Calculations on S2As2O9 (P21/c) (at 1.5 GPa) with LMBJ yield a mean electron mass of 1.81 electron masses.
Calculations on KInI3 (R3) with r2SCAN yield a mean electron mass of 0.39 electron masses.
Calculations on Ag3CuS2 (I41/a) with mTASK (remark: doubtful: the result may have an error that comes from the set-up or the analysis) yield a mean electron mass of 0.58 electron masses.
Calculations on Mg2AsBiO6 (R3) (on the lattice of Mg2ScBiO6) with HSE06 yield a mean electron mass of 0.70 electron masses.
With MGGAC, we obtain for HgZnSSe (P63mc) a mean electron mass of 0.13 electron masses.
With r2SCAN+D3(BJ), we obtain for C4HN5 (P21/c) (+0.8% biaxial strain in the (010) plane) a mean electron mass of 2.61 electron masses.
With r2SCAN+D3(BJ), we obtain for C2Cl4N3As (Cmcm) a mean electron mass of 1.44 electron masses.
With PBEsol, we obtain for HfO2 (P42/nmc) a mean electron mass of 0.85 electron masses.
With optB88-vdW, we obtain for C6H8Br4Hg2N2 (P-1) (on the lattice of C6H8Cl4Hg2N2) a mean electron mass of 1.18 electron masses.
With optB88-vdW, we obtain for K2TaNbO6 (Cm) (+2% uniaxial strain along [001]) (remark: doubtful) a mean electron mass of 0.60 electron masses.
With HISS, we obtain for C4O2S4 (P21/c) (at 1 GPa) a mean electron mass of 1.95 electron masses.
Calculations on Sc3YGaN5 (Imm2) with LDA (remark: doubtful) yield a mean electron mass of 0.25 electron masses.